## triclinic KPH in P1
PET-OMat-S (machine-learned potential) results
volume: 26.3 Å³ per atom

## monoclinic ordered Zn$_{0.25}$Hg$_{0.75}$P$_{2}$ in C2/m, +1.5% biaxial strain in the (100) plane, other dimensions held
LDA results
remark: doubtful: a control may not isolate what it is meant to, or may not be quite as described
density of states within about 0.4 eV of the Fermi level: 0.189 states/eV per atom

## orthorhombic Y$_{3}$Co$_{3}$Ge in Cmcm
r²SCAN results
volume: 18.4 Å³ per atom

## monoclinic ordered Hf$_{2.5}$Zr$_{0.5}$O in C2
BEEF-vdW results
remark: doubtful: it includes the strain energy of another functional's geometry
energy of formation: -1.35 eV per atom

## famatinite-type Cu$_{3}$SbSe$_{4}$, +2% uniaxial strain along [001]
OFR2 results
density of states within about 0.2 eV of the Fermi level: 0.328 states/eV per atom
energy relative to the unstrained cell: 0.950 meV/atom
uniaxial stress, positive in tension: 0.814 GPa

## TeSe3O in P1, +1.5% uniaxial strain along [010]
mTASK results
hole mass (harmonic mean over directions): 0.825 m_e

## monoclinic Zr$_{2}$TiPtSe$_{8}$ in P2/m, at 1 GPa
r2SCAN+D3(BJ) results
lattice constant a: 6.250 Å
lattice constant b: 3.696 Å
lattice constant c: 11.91 Å
density: 6.382 g/cm³
mean distance to the nearest neighbour: 2.574 Å
shortest distance from Zr to its first shell of neighbours: 2.637 Å

## monoclinic FeCoPd$_{4}$Ni$_{5}$ in Cm, -3% biaxial strain in the (001) plane
GGA-PBEsol results
longest distance from Co to its first shell of neighbours: 2.668 Å
strain normal to the (001) plane: 3.595 %